With GGA-PBEsol, we obtain for a Zn dopant on an In site in InCu3O2 [R-3m, rhombohedral] (1 in every 4 substituted) a density of states within about 0.4 eV of the Fermi level of 0.173 states/eV per atom.

With SevenNet-l3i5+D3(BJ) (machine-learned potential), we obtain for Mg6CdHgZn4O12 [P1] a bulk modulus of 117 GPa.